Simulation summary

Calculations on Ti_Sn× (site 2 of 3) in NbSn3TiS10 in P3m1 (45-atom supercell) with DFT-LDA yield a density of states within about 0.4 eV of the Fermi level of 0.260 states/eV per atom. With GGA-PBEsol, we obtain for a neutral Nb vacancy (3-fold site) in Zr2Nb2C3 in R3m (28-atom cell) a density of states within about 0.4 eV of the Fermi level of 0.440 states/eV per atom. Calculations on Pt2B in P6_3/mmc with HSE yield a density of states within about 0.4 eV of the Fermi level of 0.391 states/eV per atom. Calculations on Fe substituting for Ti in Ti3Sn in Pm-3m (1 in 24) with GGA-PBEsol yield a density of states within about 0.4 eV of the Fermi level of 1.404 states/eV per atom, a spin polarisation near the Fermi level of -0.47 %, a net spin moment of the cell of 3.583 μB and a largest spin moment on one atom of 2.270 μB. With r2SCAN+rVV10, we obtain for Al_Ge× in AlNi9Ge2 in P4/mmm (48-atom supercell) a density of states within about 0.4 eV of the Fermi level of 0.595 states/eV per atom, a spin polarisation near the Fermi level of -36.79 %, a net spin moment of the cell of 6.711 μB and a largest spin moment on one atom of 0.343 μB. Calculations on IrZr10Sb5 in C2 with HSE yield a density of states within about 0.4 eV of the Fermi level of 0.575 states/eV per atom. With HSE, we obtain for Cu_Ga× in GaCuMg4 in C2/c (24-atom supercell) a density of states within about 0.4 eV of the Fermi level of 0.320 states/eV per atom. Calculations on ordered VNi5As0.5P0.5 in I4/mmm with DFT-LDA yield a density of states within about 0.4 eV of the Fermi level of 1.036 states/eV per atom, a spin polarisation near the Fermi level of 13.94 %, a largest spin moment on one atom of 0.445 μB and an energy of mixing from VNi5As and VNi5P in the P4/mmm structure of 11.76 meV/atom. With DFT-LDA, we obtain for Sc4SbS4 in C2/m a density of states within about 0.4 eV of the Fermi level of 0.338 states/eV per atom. With MS0, we obtain for B20 AlPd a density of states within about 0.4 eV of the Fermi level of 0.260 states/eV per atom. Calculations on C_Si× in Sc3SiC in Pm-3m (35-atom supercell) with HSE yield a density of states within about 0.4 eV of the Fermi level of 0.424 states/eV per atom. With HSE, we obtain for Li_Al in θ-CuAl2 in I4/mcm (x_Li = 25%) a density of states within about 0.4 eV of the Fermi level of 0.247 states/eV per atom. With DFT-LDA, we obtain for As_Si in Pd2ZrSi2 in I4/mmm (1 of 10 replaced) a density of states within about 0.4 eV of the Fermi level of 0.493 states/eV per atom. With r2SCAN+SOC, we obtain for ZnRh9Nb2 in P4/mmm a density of states within about 0.4 eV of the Fermi level of 0.800 states/eV per atom. Calculations on RuMgLi2O4 in P2/m with GGA-PBEsol yield a density of states within about 0.4 eV of the Fermi level of 0.314 states/eV per atom, a spin polarisation near the Fermi level of -70.28 % and a largest spin moment on one atom of 1.232 μB. With r2SCAN+SOC, we obtain for C_N (next to 2 Hf and 4 Nb) in Nb4HfN5 in I4/m (1 of 20 replaced) a density of states within about 0.4 eV of the Fermi level of 0.307 states/eV per atom. Calculations on a neutral V vacancy in Nb2VN3 in R32 (24-atom cell) with GGA-PBEsol yield a density of states within about 0.4 eV of the Fermi level of 0.285 states/eV per atom. With r²SCAN, we obtain for Zr_Ta (site 3 of 3) in WTa3O6 in R3 (1 of 12 replaced) (remark: doubtful: the cells may differ in a second way, such as a distortion that only some of them made, so their differences needn't come from the stated change) a density of states within about 0.4 eV of the Fermi level of 0.315 states/eV per atom. Calculations on Ni3B in P1 with HISS yield a density of states within about 0.4 eV of the Fermi level of 0.395 states/eV per atom. With HISS, we obtain for a neutral Ag vacancy in Pt5Ag in P4/mmm (24-atom cell) a density of states within about 0.4 eV of the Fermi level of 0.855 states/eV per atom. Calculations on ordered La2Cu4As2.5P0.5 in C2 with r²SCAN (remark: doubtful: the cells may differ in a second way, such as a distortion that only some of them made, so their differences needn't come from the stated change) yield a density of states within about 0.4 eV of the Fermi level of 0.415 states/eV per atom and an energy of mixing from La2Cu4P3 and La2Cu4As3 in the I-4m2 structure of 1.249 meV/atom. With GGA-PBEsol, we obtain for In_Ga in GaRhHfMg in F-43m (1 of 8 replaced) a density of states within about 0.4 eV of the Fermi level of 0.451 states/eV per atom. With MS1, we obtain for YPdGa2Al4 in P4/mmm a density of states within about 0.4 eV of the Fermi level of 0.211 states/eV per atom. With r²SCAN, we obtain for Cd substituting for Pd (site 1 of 2) in MgPd2Cu in I4/mmm (1 in 16) a density of states within about 0.4 eV of the Fermi level of 0.265 states/eV per atom. With GGA-PBEsol, we obtain for GaTa3C2 in P6_3/mmc a density of states within about 0.4 eV of the Fermi level of 0.222 states/eV per atom. With HSE, we obtain for V_N× in La4Ca2As3N2 in I4/mmm (33-atom supercell) a density of states within about 0.4 eV of the Fermi level of 0.277 states/eV per atom. With r²SCAN, we obtain for NiFe8Y2La in R3m a density of states within about 0.4 eV of the Fermi level of 0.795 states/eV per atom, a spin polarisation near the Fermi level of -58.54 %, a largest spin moment on one atom of 2.733 μB and an energy of mixing from LaY2Ni9 and LaY2Fe9 in the R-3m structure of 0.678 meV/atom. With GGA-PBEsol, we obtain for S_P in ordered Hf0.5Zr0.5As0.5P0.5 in P-6m2 (1 of 8 replaced) a density of states within about 0.4 eV of the Fermi level of 0.268 states/eV per atom. With optPBE-vdW, we obtain for V_Li× in RuCa2LiO6 in P2_1/c (40-atom supercell) a density of states within about 0.4 eV of the Fermi level of 0.481 states/eV per atom, a spin polarisation near the Fermi level of 25.38 %, a net spin moment of the cell of 2.555 μB and a largest spin moment on one atom of 0.397 μB. With GAM, we obtain for V_Co× in In3Co2Zr3 in P31m (24-atom supercell) a density of states within about 0.4 eV of the Fermi level of 0.729 states/eV per atom. With r²SCAN, we obtain for W_Ag in B11 AgTi (1 of 16 replaced) a density of states within about 0.4 eV of the Fermi level of 0.574 states/eV per atom. Calculations on Au_Pt× (next to 2 Au and 10 Pt) in AuPt3 in Pmmm (32-atom supercell) with r2SCAN+SOC yield a density of states within about 0.4 eV of the Fermi level of 1.034 states/eV per atom.